{"formula": "wurtzite ZnO", "sg": "P63mc", "case": "Ru on Zn's site, net spin 0 μB at charge +2 and 1 μB at charge +1, in a metastable form at charge +1", "xc": "DD-r2SCAN", "remark": "a lower electronic state was found; such values missed their lab check", "vertical emission energy if radiative (electron capture at charge +2) [eV]": 0.07, "vertical photoionization energy (electron release from charge +1) [eV]": 2.55, "vertical emission energy if radiative (hole capture at charge +1) [eV]": 0.80, "vertical photoionization energy (hole release from charge +2) [eV]": 3.28}
{"formula": "O vacancy plus F close to the interface between SiO2 and a polar face of Al0.25Ga0.75N", "case": "within amorphous SiO2, 1.0 Å from interface 1 (Al0.25Ga0.75N (0001), metal face, against SiO2)", "xc": "hybrid DFT (HSE06)", "remark": "one site in one model", "net spin moment (charge state +1) [μB]": 0.00, "length of the F atom's shortest bond, to Si (charge state +1) [Å]": 1.726, "intrinsic atomic orbital (IAO) charge of the F atom (charge state +1) [e]": -0.46}
{"formula": "amorphous Ga-Zn oxide (Ga:Zn = 2:1)", "case": "Zn atom (bonded to 3 O and 1 H; to 3 O without the defect; 1.73 Å from the defect) at interstitial H (charge -1; as H on metal; nearest metals Zn at 1.7 Å, Zn at 1.7 Å, Ga at 2.5 Å, Ga at 3.1 Å and Ga at 3.3 Å)", "xc": "HSE06 on r2SCAN geometries", "remark": "such values missed their lab check; a learned potential made the glass; usually not the lowest form at this charge; includes a lasting rearrangement of the glass", "quadrupole coupling C_Q of ⁶⁷Zn [MHz]": 21.2}
{"formula": "the reaction CH3C(O)2CHC(CH3)O* → CH3C(O)2CHC(CH2)O* + H* on Ir(100)", "xc": "r2SCAN+rVV10//rev-vdW-DF2", "remark": "the same calculation in rev-vdW-DF2 missed its lab check", "activation barrier from the adsorbed reactant [eV]": 0.31}
{"formula": "a single Fe adatom at a B step (with a triangular microfacet) of Rh(111)", "xc": "transition-state theory on r2SCAN+rVV10 with PBEsol's prefactor", "remark": "this method missed its lab check on barriers; the slab's magnetism may be an artefact", "rate per path of descending the step by a hop (25 °C) [s⁻¹]": 0.75, "rate per path of descending the step by a hop (100 °C) [s⁻¹]": 250, "rate per path of descending the step by a hop (250 °C) [s⁻¹]": 180000, "rate per path of descending the step by a hop (400 °C) [s⁻¹]": 7.2e+06}
{"formula": "an O vacancy with added NH near the interface of amorphous SiO2 on β-Ga2O3(-201)", "case": "1.0 Å into the β-Ga2O3 from interface 1", "xc": "hybrid DFT (HSE06)", "remark": "one site in one model; the passivant doesn't stay bonded at the defect; this method missed its lab check", "transition level above valence band of β-Ga2O3 (+1/0) [eV]": 1.37}
{"formula": "[Ti(H2O)6]³⁺(aq) + C2H6O7P2²⁻(aq) ⇌ [Ti(C2H6O7P2)(H2O)4]⁺(aq) + 2 H2O", "case": "ligand, in any protonation state: 1-hydroxyethane-1,1-diphosphonate", "xc": "ωB97M-V/SMD//B3LYP-D4 with 12 explicit outer waters", "remark": "this method missed its lab check; the method's mean absolute error on like measurements is 2.5 log units", "log10 of the binding constant at 25 °C": 8.3, "standard Gibbs energy of reaction at 25 °C [kJ/mol]": -47.3}
{"formula": "the aqueous oxidation of the Ge-Ge bond of GeH3-GeH3 (a cluster model of germanium) by H2SO5", "case": "3 further explicit waters, etchant at 1 mol/L, its parts already together, one-step oxidation", "xc": "ωB97M-V/SMD//B3LYP-D4", "remark": "this method missed its lab check; probably too high, as this functional overestimates saddles with a long O-O bond", "Gibbs energy of the transition state relative to the separated reactants (2 Ge-O bonds form, Ge-Ge breaks, O-O breaks and 2 H transfers, 25 °C) [kJ/mol]": 153.4}
{"formula": "beta-gallium(III) oxide", "case": "complex formed by a S-for-O substitution and a Ga monovacancy (SO–VGa), charge 0, spin 1/2, on the Ga site with 4 O at a mean 1.84 Å and the O site with 3 Ga at a mean 1.87 Å, about C1 symmetry, nucleus: O with 1 S at 1.60 Å and 1 Ga at 2.02 Å, 1.6 Å from the atom with the most spin", "xc": "r2SCAN on HSE06 geometries", "remark": "a lower, rearranged state exists", "quadrupole coupling eQVzz/h of ¹⁷O [MHz]": -10.1, "net spin on the atom (in its Voronoi cell) [electrons]": 0.116}
{"formula": "single Re adatom on suspended single-layer 1H-MoS2 in which one vertical S pair is replaced by O", "case": "transition-state structure for through-plane migration across the sheet", "xc": "r2SCAN+rVV10", "distance from the sheet's mid-plane [Å]": 0.12, "Bader charge of Re [e]": 1.01, "Hirshfeld moment of Re [μB]": 0.19, "net spin moment [μB]": 1, "shortest Re-O distance [Å]": 1.99, "shortest Re-Mo distance [Å]": 2.18}
{"formula": "amorphous In-Ga-O with In:Ga = 2:1", "case": "O atom (of a hydroxyl; neighbours In at 2.12 Å (which has 6 O), In at 2.17 Å (6 O), In at 2.34 Å (6 O); H at 0.998 Å; 1.0 Å from the defect) at interstitial H (charge +1; as a hydroxyl; nearest metals In at 2.4 Å, In at 2.4 Å, In at 2.7 Å, Ga at 2.7 Å and Ga at 2.9 Å), 1 eV line broadening, absolute energy scale set by the measured peak of ZnO", "xc": "r2SCAN with half a core hole", "remark": "not checked against measurements; a learned potential made the glass", "peak cross-section of the O K-edge absorption (1st of 3 peaks) [Mb]": 0.78, "peak cross-section of the O K-edge absorption (2nd of 3 peaks) [Mb]": 1.43, "peak cross-section of the O K-edge absorption (3rd of 3 peaks) [Mb]": 0.52}
{"formula": "antipolar orthorhombic (Pbca) Hf0.5Zr0.5O2 with S on 1.56% of the anion sites", "case": "zero stress, one Hf16Zr16O63S special quasirandom structure (SQS)", "xc": "r2SCAN+rVV10", "effective coordination number of S": 3.3, "mean bond length of S [Å]": 2.443}
{"formula": "a Ga vacancy near the interface of Al2SiO5 on GaN(0001)", "case": "4.1 Å into the GaN from interface 2, the N face, (000-1), of GaN against Al2SiO5, at a site bonded to 4 N, Fermi level at the VBM of GaN, against α-Ga", "xc": "hybrid DFT (HSE06)", "remark": "one site in one model; a nearby site is lower; a lower state of another sort isn't counted; a hybrid's energy for a metal is a doubtful reference; not checked against measurements", "formation energy (charge -3) [eV]": 13.53}
{"formula": "reaction C2* → 2 C* on Al/Cu-terminated η2-CuAl(001) (axes b < c < a)", "xc": "rev-vdW-DF2", "remark": "this method missed its lab check; the surface itself rearranges", "activation barrier from the adsorbed reactant [eV]": 2.57}
{"formula": "a shorted capacitor of tetragonal (P4mm) BaTiO3 (001) between Al(001) electrodes", "case": "17 cation planes thick, ending in BaO, fcc Al strained to fit the film, started as one domain, polarity named as it started", "xc": "HSE06 band edges on the r2SCAN+rVV10 line-up", "remark": "this method missed its lab check; the film split into two opposed domains, so its polarization and field are only means; an electrode reconstructed; sensitive to spin; carriers spilled into the film in r2SCAN+rVV10, so barriers and fields reflect a pinned band edge, not the interface; rough, as the potential in the film isn't linear", "electron barrier (interface that the polarization points away from) [eV]": 0.01, "electron barrier (interface that the polarization points toward) [eV]": -0.01, "hole barrier (interface that the polarization points away from) [eV]": 3.27, "hole barrier (interface that the polarization points toward) [eV]": 3.29}
{"formula": "α-cristobalite SiO2(101) surface with 4.9 single silanol groups/nm²", "case": "reaction O-H* + Al(OMe)3 → O-Al(OMe)2* + MeOH (first ligand exchange), calculated in a cell of 1.63 square nanometers", "xc": "r2SCAN+rVV10", "H-O distance at the transition state (a bond that the reaction forms) [Å]": 1.22, "Al-O distance at the transition state (a bond that the reaction forms) [Å]": 1.83, "O-H distance at the transition state (a bond that the reaction breaks) [Å]": 1.19, "Al-O distance at the transition state (a bond that the reaction breaks) [Å]": 1.80, "lower bound on the transition state's imaginary frequency [cm-1]": 519}